Simulation summary

- intermetallic TaIrRhZn (I4̄m2), under uniaxial strain of +1.5% in the [001] direction, other dimensions fixed: r²SCAN lowest zone-center optical phonon frequency (negative if imaginary) 125.7 cm^-1
- WC-type MoN, sheared by +2.4% between the [112̄0] and [0001] axes: GGA-PBEsol lowest zone-center optical phonon frequency (negative if imaginary) 475.4 cm^-1
- intermetallic Mo₅Al (Cmmm), with the lattice vectors of Ta₅Al: PET-MAD-S 1.6 (machine-learned potential) lowest zone-center optical phonon frequency (negative if imaginary) 80.75 cm^-1
- GeSi₅ (I4̄m2), 3 GPa: GGA-PBEsol lowest zone-center optical phonon frequency (negative if imaginary) 101.1 cm^-1, average κL at 300 K 53.89 W/mK, κL perpendicular to c at 300 K 58.04 W/mK, average lattice thermal conductivity of the isotopically pure crystal at 300 K 58.78 W/mK
- Sr₂Ni₂Ru₂Si₃Ge (C2), +0.75% biaxial strain parallel to (001): r²SCAN lowest zone-center optical phonon frequency (negative if imaginary) 115.1 cm^-1
- LiHSe (Cc), +1.6% uniaxial strain along [001], other dimensions held: r²SCAN lowest zone-center optical phonon frequency (negative if imaginary) 78.90 cm^-1
- Al₈P₅Sb₃ (Pm), +2.25% biaxial strain parallel to (010): HSE lowest zone-center optical phonon frequency (negative if imaginary) 52.57 cm^-1
- barium silver phosphide BaAgP (P6₃/mmc): GGA-PBEsol lowest zone-center optical phonon frequency (negative if imaginary) 69.77 cm^-1